According to r2SCAN meta-GGA, ReInSr2N4 (space group P-1) has an electron mass (at 2° from the normal to the bc plane) of 0.76 m_e, an electron mass (at 7° from b) of 1.9 m_e and an electron mass (at 9° from the normal to the ab plane) of 10 m_e.